crystal, symmetry, method, remark, result
cubic Ca2Sn, Fm-3m, r²SCAN with spin–orbit coupling, "The undoped crystal's own electrons and holes change the coefficient by 10 μV/K or more up to 10¹⁸ per cm³ at 600 K and up to 10²⁰ at 900 K, and the second set's often at heavier doping and lower temperature too. Those values, of which some even have their sign reversed, hang on the gap, and on giving electrons and holes the same relaxation time. r2SCAN usually makes a gap too narrow. HSE06 gives these bands a gap of 0.93 eV", intrinsic carrier concentration ni at T = 600 K 1.5e+17 cm^-3; intrinsic carrier concentration ni at T = 900 K 4e+18 cm^-3
La₂BiO₅, P2₁/c, HSE06 with spin–orbit coupling, -, intrinsic carrier concentration ni at room temperature 5.2e+18 cm^-3; intrinsic carrier concentration ni at T = 600 K 4.8e+19 cm^-3; intrinsic carrier concentration ni at T = 900 K 1.3e+20 cm^-3
Mg2HgSe3, Cc, r²SCAN with spin–orbit coupling, -, intrinsic carrier concentration ni at T = 900 K 1.4e+15 cm^-3
CdO, P63mc, r²SCAN with spin–orbit coupling, "The undoped crystal's own electrons and holes change the coefficient by 10 μV/K or more up to 10¹⁹ per cm³ at 300 K, up to 10²⁰ at 600 K and up to 10²⁰ at 900 K, and the second set's often at heavier doping and lower temperature too. Those values, of which some even have their sign reversed, hang on the gap, and on giving electrons and holes the same relaxation time. r2SCAN usually makes a gap too narrow. HSE06 gives these bands a gap of 1.03 eV", intrinsic carrier concentration ni at room temperature 6.2e+17 cm^-3; intrinsic carrier concentration ni at T = 600 K 5.3e+18 cm^-3; intrinsic carrier concentration ni at T = 900 K 1.6e+19 cm^-3
TlHoSe2, R-3m, HSE06, -, intrinsic carrier concentration ni at T = 900 K 2.2e+15 cm^-3
Cu₂MgS₂, P3̄m1, r²SCAN with spin–orbit coupling, -, intrinsic carrier concentration ni at T = 900 K 1.5e+16 cm^-3
Ag₂VO₂(AsO₄), P1̄, r²SCAN with spin–orbit coupling, "The undoped crystal's own electrons and holes change the coefficient by 10 μV/K or more up to 10¹⁸ per cm³ at 900 K, and the second set's often at heavier doping and lower temperature too. Those values hang on the gap, and on giving electrons and holes the same relaxation time. r2SCAN usually makes a gap too narrow. HSE06 gives these bands a gap of 2.88 eV; The holes are so heavy that they may hop rather than move in bands, which the calculation assumes", intrinsic carrier concentration ni at T = 900 K 4.6e+16 cm^-3
Ba2Sr2P2O, I4/mmm, r²SCAN with spin–orbit coupling, "The undoped crystal's own electrons and holes change the coefficient by 10 μV/K or more up to 10¹⁸ per cm³ at 900 K, and the second set's often at heavier doping and lower temperature too. Those values hang on the gap, and on giving electrons and holes the same relaxation time. r2SCAN usually makes a gap too narrow. HSE06 gives these bands a gap of 1.19 eV", intrinsic carrier concentration ni at T = 600 K 6.4e+15 cm^-3; intrinsic carrier concentration ni at T = 900 K 2.7e+17 cm^-3
SrZrN₂, R3̄m, r²SCAN with spin–orbit coupling, "The undoped crystal's own electrons and holes change the coefficient by 10 μV/K or more up to 10¹⁸ per cm³ at 600 K and up to 10¹⁹ at 900 K, and the second set's often at heavier doping and lower temperature too. Those values, of which some even have their sign reversed, hang on the gap, and on giving electrons and holes the same relaxation time. r2SCAN usually makes a gap too narrow. HSE06 gives these bands a gap of 1.15 eV", intrinsic carrier concentration ni at room temperature 1.1e+14 cm^-3; intrinsic carrier concentration ni at T = 600 K 1.4e+17 cm^-3; intrinsic carrier concentration ni at T = 900 K 2.2e+18 cm^-3
Ba2GeTe2Se2, P21/m, r²SCAN with spin–orbit coupling, "The undoped crystal's own electrons and holes change the coefficient by 10 μV/K or more up to 10¹⁸ per cm³ at 900 K, and the second set's often at heavier doping and lower temperature too. Those values hang on the gap, and on giving electrons and holes the same relaxation time. r2SCAN usually makes a gap too narrow. HSE06 gives these bands a gap of 1.42 eV", intrinsic carrier concentration ni at T = 600 K 3.5e+15 cm^-3; intrinsic carrier concentration ni at T = 900 K 1.9e+17 cm^-3
Bi3InO7, C2221, HSE06 with spin–orbit coupling, -, intrinsic carrier concentration ni at room temperature 1.2e+17 cm^-3; intrinsic carrier concentration ni at T = 600 K 1.6e+19 cm^-3; intrinsic carrier concentration ni at T = 900 K 1e+20 cm^-3
SrMg2BiSb, P3m1, r²SCAN with spin–orbit coupling, "The undoped crystal's own electrons and holes change the coefficient by 10 μV/K or more up to 10¹⁸ per cm³ at 900 K, and the second set's often at heavier doping and lower temperature too. Those values hang on the gap, and on giving electrons and holes the same relaxation time. r2SCAN usually makes a gap too narrow. HSE06 gives these bands a gap of 0.86 eV", intrinsic carrier concentration ni at T = 600 K 2.3e+16 cm^-3; intrinsic carrier concentration ni at T = 900 K 5.9e+17 cm^-3